DFT results

With GGA-PBE, we obtain for rhombohedral HgZnS2 (R3m, No. 160) a density of 5.852 g/cm³, a mean distance to the nearest neighbour of 2.417 Å, a lattice constant a of 4.029 Å, a lattice constant c of 19.99 Å and a mean distance from S to its 4 nearest neighbours of 2.483 Å. Calculations on CsSnClIBr (P4/mmm) (1 + 1 superlattice) with r²SCAN yield a density of 3.996 g/cm³, a mean distance to the nearest neighbour of 3.120 Å, a lattice constant a of 6.096 Å, a lattice constant c of 11.04 Å, a mean distance from I to its 2 nearest neighbours of 3.048 Å and a mean distance from Br to its 2 nearest neighbours of 3.048 Å. With r²SCAN, we obtain for monoclinic HfTiSi2 (P21/c, No. 14) ((2+2) SL) a density of 7.378 g/cm³, a mean distance to the nearest neighbour of 2.510 Å, a lattice constant a of 7.387 Å, a lattice constant b of 5.124 Å, a lattice constant c of 6.719 Å and a β of the conventional cell of 90.05 °. Calculations on tetragonal Mn2FeCoPt2Ni2 (P4mm, No. 99) ((1+1) SL) with GGA-PBEsol yield a density of 12.21 g/cm³, a mean distance to the nearest neighbour of 2.517 Å, a lattice constant a of 2.662 Å, a lattice constant c of 14.05 Å, a mean distance from Fe to its 12 nearest neighbours of 2.595 Å and a mean distance from Co to its 12 nearest neighbours of 2.575 Å. With PBE+D3(BJ), we obtain for WMoS2Te2 (P3m1) a density of 8.152 g/cm³, a mean distance to the nearest neighbour of 2.519 Å, a lattice constant a of 3.318 Å, a lattice constant c of 12.80 Å and a mean distance from Te to its 3 nearest neighbours of 2.716 Å. With r²SCAN, we obtain for InAlSbAs (P3m1) (2 + 2 superlattice) a density of 4.871 g/cm³, a mean distance to the nearest neighbour of 2.604 Å, a lattice constant a of 4.320 Å, a lattice constant c of 14.28 Å, a mean distance from As to its 4 nearest neighbours of 2.607 Å and a mean distance from Sb to its 4 nearest neighbours of 2.712 Å. With GGA-PBEsol, we obtain for monoclinic TaVNb2C2N2 (Pm, No. 6) ((2+2) SL) a density of 9.356 g/cm³, a mean distance to the nearest neighbour of 2.174 Å, a lattice constant a of 5.872 Å, a lattice constant b of 2.804 Å, a lattice constant c of 10.13 Å and a β of the conventional cell of 90.14 °. With GGA-PBE, we obtain for tetragonal NiCuAl2 (P4/mmm, No. 123) a density of 5.768 g/cm³, a mean distance to the nearest neighbour of 2.525 Å, a lattice constant a of 2.927 Å, a lattice constant c of 5.919 Å and a mean distance from Ni to its 8 nearest neighbours of 2.506 Å. Calculations on trigonal Sc2InN3 (P3m1, No. 156) with GGA-PBEsol yield a density of 4.667 g/cm³, a mean distance to the nearest neighbour of 2.100 Å, a lattice constant a of 3.471 Å, a lattice constant c of 8.416 Å and a mean distance from Sc to its 4 nearest neighbours of 2.101 Å. Calculations on Be2YNbSiGe (P-3m1) (2 + 2 superlattice) with GGA-PBE yield a density of 5.431 g/cm³, a mean distance to the nearest neighbour of 2.391 Å, a lattice constant a of 3.765 Å, a lattice constant c of 14.97 Å, a mean distance from Si to its 3 nearest neighbours of 2.177 Å and a mean distance from Ge to its 3 nearest neighbours of 2.185 Å. Experiment gives AlAs (zincblende, F-43m) a density of 3.76 g/cm³ (calculated from lattice parameter). With GGA-PBE, we obtain for wurtzite aluminium arsenide a density of 3.587 g/cm³, a mean distance to the nearest neighbour of 2.481 Å, a lattice constant a of 4.047 Å, a lattice constant c of 6.651 Å and a mean distance from As to its 4 nearest neighbours of 2.484 Å. With GGA-PBE, we obtain for tetragonal Ti2Pt2SiGe (P-4m2, No. 115) ((2+2) SL) a density of 9.275 g/cm³, a mean distance to the nearest neighbour of 2.564 Å, a lattice constant a of 4.202 Å, a lattice constant c of 11.90 Å, a mean distance from Ge to its 4 nearest neighbours of 2.594 Å and a mean distance from Si to its 4 nearest neighbours of 2.555 Å. Calculations on trigonal K2Cd2PSb (P3m1, No. 156) with GGA-PBE yield a density of 3.496 g/cm³, a mean distance to the nearest neighbour of 2.938 Å, a lattice constant a of 4.682 Å, a lattice constant c of 11.40 Å and a mean distance from Cd to its 3 nearest neighbours of 2.725 Å. With GGA-PBE, we obtain for monoclinic CsK3Cd2Hg2Sb4 (P2/m, No. 10) ((2+2) SL) a density of 4.981 g/cm³, a mean distance to the nearest neighbour of 3.170 Å, a lattice constant a of 8.490 Å, a lattice constant b of 4.904 Å, a lattice constant c of 21.83 Å and a β of the conventional cell of 90.36 °. With GGA-PBE, we obtain for orthorhombic CuNi2Ge2 (Pmma, No. 51) a density of 8.123 g/cm³, a mean distance to the nearest neighbour of 2.446 Å, a lattice constant a of 5.053 Å, a lattice constant b of 3.888 Å and a lattice constant c of 6.789 Å. With PBE+D3(BJ), we obtain for monoclinic SbAsSSeI2 (P21, No. 4) ((2+2) SL) a density of 5.424 g/cm³, a mean distance to the nearest neighbour of 2.639 Å, a lattice constant a of 7.968 Å, a lattice constant b of 10.20 Å, a lattice constant c of 8.461 Å and a β of the conventional cell of 90.86 °.